Calculated properties

Formula; Space group; Method; Result
AuCClO; No. 63; r²SCAN+rVV10; "mean Bader atomic volume of gold 23.4 Å^3; mean Bader atomic volume of carbon 8.7 Å^3; mean Bader atomic volume of oxygen 19.2 Å^3; mean Bader atomic volume of chlorine 29.3 Å^3"
Rh3SbTe; No. 26; r²SCAN; "mean Bader atomic volume of rhodium 17.8 Å^3; mean Bader atomic volume of antimony 19.1 Å^3; mean Bader atomic volume of tellurium 24.9 Å^3"
Mn2Pd9Ta; No. 123; r²SCAN; "mean Bader atomic volume of tantalum 12.6 Å^3; mean Bader atomic volume of manganese 11.1 Å^3; mean Bader atomic volume of palladium 16.1 Å^3"
Y3Pt2; P4/mbm; r²SCAN; "mean Bader atomic volume of yttrium 18.0 Å^3; mean Bader atomic volume of platinum 32.4 Å^3"
Fe2La6Mg; No. 71; r²SCAN; "mean Bader atomic volume of lanthanum 32.0 Å^3; mean Bader atomic volume of magnesium 34.3 Å^3; mean Bader atomic volume of iron 25.3 Å^3"
Ge3P3Rb; No. 26; r²SCAN+rVV10; "mean Bader atomic volume of rubidium 29.5 Å^3; mean Bader atomic volume of germanium 21.2 Å^3; mean Bader atomic volume of phosphorus 29.4 Å^3"
Ag3FrP2Rb2; No. 166; r²SCAN+rVV10; "mean Bader atomic volume of francium 40.7 Å^3; mean Bader atomic volume of rubidium 26.7 Å^3; mean Bader atomic volume of silver 24.7 Å^3; mean Bader atomic volume of phosphorus 31.5 Å^3"
Ba2O7Ta2; No. 12; r²SCAN; "mean Bader atomic volume of barium 26.7 Å^3; mean Bader atomic volume of tantalum 12.5 Å^3; mean Bader atomic volume of oxygen 20.6 Å^3"
Na3Gd(CO3)3; Ama2; r²SCAN; "mean Bader atomic volume of sodium 8.2 Å^3; mean Bader atomic volume of gadolinium 13.8 Å^3; mean Bader atomic volume of carbon 3.4 Å^3; mean Bader atomic volume of oxygen 15.3 Å^3"
salesite basic copper iodate; -; r²SCAN+rVV10; "mean Bader atomic volume of copper 10.2 Å^3; mean Bader atomic volume of hydrogen 1.7 Å^3; mean Bader atomic volume of iodine 15.6 Å^3; mean Bader atomic volume of oxygen 13.8 Å^3"
NH4Zn(NH3)PO4; P21/c; r²SCAN+rVV10; "mean Bader atomic volume of zinc 11.2 Å^3; mean Bader atomic volume of phosphorus 2.8 Å^3; mean Bader atomic volume of oxygen 16.2 Å^3; mean Bader atomic volume of nitrogen 15.5 Å^3; mean Bader atomic volume of hydrogen 2.7 Å^3"
AuLa2Te4; No. 11; r²SCAN+rVV10; "mean Bader atomic volume of lanthanum 23.4 Å^3; mean Bader atomic volume of gold 24.3 Å^3; mean Bader atomic volume of tellurium 36.5 Å^3"
GeMg2SiSr2; No. 187; r²SCAN; "mean Bader atomic volume of strontium 21.2 Å^3; mean Bader atomic volume of magnesium 9.4 Å^3; mean Bader atomic volume of germanium 50.4 Å^3; mean Bader atomic volume of silicon 50.4 Å^3"
GaLaPtSi; No. 63; r²SCAN; "mean Bader atomic volume of lanthanum 22.1 Å^3; mean Bader atomic volume of platinum 24.8 Å^3; mean Bader atomic volume of gallium 22.9 Å^3; mean Bader atomic volume of silicon 12.4 Å^3"
FeMo2W; No. 65; r²SCAN; "mean Bader atomic volume of tungsten 16.0 Å^3; mean Bader atomic volume of molybdenum 15.3 Å^3; mean Bader atomic volume of iron 12.8 Å^3"
FeMgMnO4; No. 91; r²SCAN+U; "mean Bader atomic volume of magnesium 4.5 Å^3; mean Bader atomic volume of manganese 7.6 Å^3; mean Bader atomic volume of iron 9.6 Å^3; mean Bader atomic volume of oxygen 13.0 Å^3"
AlHf6N; No. 148; r²SCAN; "mean Bader atomic volume of hafnium 19.8 Å^3; mean Bader atomic volume of aluminum 22.4 Å^3; mean Bader atomic volume of nitrogen 11.9 Å^3"
CsFeI3; C2/c; r²SCAN+U+rVV10; "mean Bader atomic volume of cesium 40.3 Å^3; mean Bader atomic volume of iron 13.0 Å^3; mean Bader atomic volume of iodine 46.6 Å^3"
AsGaSe5Sr2; No. 36; r²SCAN+rVV10; "mean Bader atomic volume of strontium 19.1 Å^3; mean Bader atomic volume of gallium 14.2 Å^3; mean Bader atomic volume of arsenic 18.0 Å^3; mean Bader atomic volume of selenium 32.0 Å^3"
CuScSi2; No. 63; r²SCAN; "mean Bader atomic volume of scandium 11.5 Å^3; mean Bader atomic volume of copper 13.6 Å^3; mean Bader atomic volume of silicon 18.2 Å^3"
La2Co2Ge2C; C2/m; r²SCAN; "mean Bader atomic volume of lanthanum 21.7 Å^3; mean Bader atomic volume of cobalt 13.9 Å^3; mean Bader atomic volume of germanium 22.4 Å^3; mean Bader atomic volume of carbon 13.1 Å^3"
Fe15Mn2Sc2; No. 166; r²SCAN; "mean Bader atomic volume of scandium 11.4 Å^3; mean Bader atomic volume of manganese 12.9 Å^3; mean Bader atomic volume of iron 13.8 Å^3"
Co2CuTa; No. 123; r²SCAN; "mean Bader atomic volume of tantalum 12.7 Å^3; mean Bader atomic volume of cobalt 12.1 Å^3; mean Bader atomic volume of copper 11.6 Å^3"
Ag2Ba3Mg9; No. 71; r²SCAN; "mean Bader atomic volume of barium 32.7 Å^3; mean Bader atomic volume of magnesium 23.9 Å^3; mean Bader atomic volume of silver 52.1 Å^3"
Ni6Zn5Zr; No. 10; r²SCAN; "mean Bader atomic volume of zirconium 12.4 Å^3; mean Bader atomic volume of nickel 12.8 Å^3; mean Bader atomic volume of zinc 11.8 Å^3"
PdSe6Zr2; No. 12; r²SCAN+rVV10; "mean Bader atomic volume of palladium 19.4 Å^3; mean Bader atomic volume of zirconium 13.2 Å^3; mean Bader atomic volume of selenium 28.0 Å^3"
Hf2Ir2Mg; No. 127; r²SCAN; "mean Bader atomic volume of magnesium 7.7 Å^3; mean Bader atomic volume of hafnium 13.6 Å^3; mean Bader atomic volume of iridium 29.1 Å^3"
PtY2; No. 36; r²SCAN; "mean Bader atomic volume of yttrium 20.3 Å^3; mean Bader atomic volume of platinum 38.2 Å^3"
As3BiLa6Sb2; No. 12; r²SCAN+rVV10; "mean Bader atomic volume of lanthanum 23.9 Å^3; mean Bader atomic volume of bismuth 44.7 Å^3; mean Bader atomic volume of antimony 43.7 Å^3; mean Bader atomic volume of arsenic 37.2 Å^3"
Dy3NpRb3S8; No. 166; r²SCAN+rVV10; "mean Bader atomic volume of rubidium 27.9 Å^3; mean Bader atomic volume of dysprosium 15.8 Å^3; mean Bader atomic volume of neptunium 19.0 Å^3; mean Bader atomic volume of sulfur 33.0 Å^3"
BF3S2; No. 15; r²SCAN+rVV10; "mean Bader atomic volume of boron 1.4 Å^3; mean Bader atomic volume of sulfur 27.0 Å^3; mean Bader atomic volume of fluorine 17.2 Å^3"
Li2PaPt2; No. 166; r²SCAN; "mean Bader atomic volume of lithium 3.2 Å^3; mean Bader atomic volume of protactinium 20.2 Å^3; mean Bader atomic volume of platinum 29.7 Å^3"